Computed values

According to r²SCAN, ThP2O7 (thorium diphosphate) in P212121 has an energy barrier for hopping of the self-trapped electron of 0.51 eV.